Calculated properties

At the GGA-PBE level, orthorhombic LiInOTe (Pmm2) shows a lowest ω_opt(Γ) (< 0 if imaginary) of 57.70 cm-1.

According to CHGNet 0.3.0 (machine-learned potential), orthorhombic Hf11VO24 (Pmm2) has a lowest ω_opt(Γ) (< 0 if imaginary) of -46.54 cm-1.

At the SevenNet-0 (machine-learned potential) level, tetragonal Co6PtNi (P4/mmm) shows a lowest ω_opt(Γ) (< 0 if imaginary) of 97.28 cm-1.

According to PET-OMat-S (machine-learned potential), MoSi2-type FeAl2 (I4/mmm) has a lowest ω_opt(Γ) (< 0 if imaginary) of 254.1 cm-1.

According to EAM (force field), tetragonal Pt2CuAl6 (I4/mmm) (+1.5% biaxial strain parallel to (001), zero out-of-plane strain) has a lowest ω_opt(Γ) (< 0 if imaginary) of -45.27 cm-1.

At the MACE-MPA-0 (machine-learned potential) level, tetragonal ScZnAlC2 (P-4m2) (under 4 GPa) shows a lowest ω_opt(Γ) (< 0 if imaginary) of 103.5 cm-1.

At the GGA-PBEsol level, orthorhombic Mg3ZnO4 (Pmmm) shows a lowest ω_opt(Γ) (< 0 if imaginary) of 150.6 cm-1 and a mean high-frequency relative permittivity of 3.628.

According to SevenNet-l3i5 (machine-learned potential), tetragonal Co2GaSn (P4/mmm) (remark: doubtful: it relaxed to a cell whose proportions differ from the given one's by over 8%) has a lowest ω_opt(Γ) (< 0 if imaginary) of 74.47 cm-1.

At the GGA-PBEsol level, CdI2-type palladium ditelluride (-1% biaxial strain parallel to (0001)) shows a lowest ω_opt(Γ) (< 0 if imaginary) of 83.17 cm-1.

According to SevenNet-0 (machine-learned potential), rhombohedral Sn3Si5 (R3m) has a lowest ω_opt(Γ) (< 0 if imaginary) of 39.65 cm-1.

At the PBE+D3(BJ) level, hexagonal Al2SeS (P-6m2) (-2.25% biaxial strain parallel to (0001), zero out-of-plane strain) shows a lowest ω_opt(Γ) (< 0 if imaginary) of 25.91 cm-1, a mean high-frequency relative permittivity of 6.682, a directionally averaged long-wavelength refractive index of 2.585 and a birefringence (ne − no) of -0.331.

According to MACE-MPA-0 (machine-learned potential), Sc3TlN (Pm-3m) has a lowest ω_opt(Γ) (< 0 if imaginary) of 107.9 cm-1.